Simulation summary

[HSE06] trigonal Sc2C (discandium carbide) (space group P-3m1, no. 164), cadmium incorporated on the scandium sublattice (Cd_Sc), 1 in 18: substitution energy E_sub = 1.4 eV
[SOGGA] hexagonal NiMg5 (space group P-62m, no. 189), tin incorporated on the magnesium sublattice (Sn_Mg) (next to 10 Mg and 2 Ni), 1 in 30 (remark: doubtful): substitution energy E_sub = -0.8 eV
[rVV10] HfSe3 (space group P21/m), Ni substituting for Se (site 1 of 3), 1 in 24: substitution energy E_sub = 0.9 eV
[PBEsol+D3] monoclinic Zn2HgTe3 (space group Pm, no. 6), gallium incorporated on the zinc sublattice (Ga_Zn) (site 4 of 4), 1 in 8 (remark: doubtful: it includes the strain energy of another functional's geometry): substitution energy E_sub = 0.3 eV
[PBEsol] TeO3 (space group R-3c), Zr substituting for Te, 1 in 8: substitution energy E_sub = -3.9 eV
[r²SCAN+SOC] rhombohedral SnLa2SrO6 (space group R-3, no. 148), barium incorporated on the strontium sublattice (Ba_Sr), 1 in 4: substitution energy E_sub = 1.0 eV
[SevenNet-l3i5 (machine-learned potential)] monoclinic Pd3Ti2 (space group C2/m, no. 12), cadmium incorporated on the titanium sublattice (Cd_Ti), 1 in 12: substitution energy E_sub = 0.7 eV
[HSE06] tetragonal YbRh2Si2 (YRS) (space group I4/mmm, no. 139), iron incorporated on the rhodium sublattice (Fe_Rh), 1 in 10: substitution energy E_sub = 2.8 eV
[TM] tetragonal NbHf3CN2 (space group I4mm, no. 107), tungsten incorporated on the hafnium sublattice (W_Hf) (4-fold site), 1 in 15 (remark: doubtful: it includes the strain energy of another functional's geometry): substitution energy E_sub = 1.7 eV
[PBEsol] tetragonal Ni2B (dinickel boride) (space group I4/mcm, no. 140), cadmium incorporated on the nickel sublattice (Cd_Ni), 1 in 16: substitution energy E_sub = 2.3 eV
[LDA] hexagonal AuSrP (space group P63/mmc, no. 194), nickel incorporated on the gold sublattice (Ni_Au), 1 in 8 (remark: doubtful: it includes the strain energy of another functional's geometry): substitution energy E_sub = 0.1 eV
[HSE06] SnGe6Si (space group I-4), Pb substituting for Ge (site 2 of 3), 1 in 24: substitution energy E_sub = 0.9 eV
[HSE06] fischesserite AuAg3Se2, antimony incorporated on the selenium sublattice (Sb_Se), 1 in 8 (remark: doubtful: it includes the strain energy of another functional's geometry): substitution energy E_sub = 1.2 eV
[r2SCAN] monoclinic Hg4Cd3MgTe8 (space group Pm, no. 6), bismuth incorporated on the mercury sublattice (Bi_Hg) (site 1 of 4), 1 in 8 (remark: doubtful): substitution energy E_sub = 1.3 eV
[PET-OMat-S (machine-learned potential)] monoclinic WAs2 (tungsten diarsenide) (space group C2/m, no. 12), tellurium incorporated on the tungsten sublattice (Te_W), 1 in 12: substitution energy E_sub = 3.1 eV
[HSE06] orthorhombic lanthanum lutetium oxide, barium incorporated on the lanthanum sublattice (Ba_La), 1 in 8 (remark: doubtful: the run may have ended in a false, metastable or unconverged electronic or spin state): substitution energy E_sub = 5.0 eV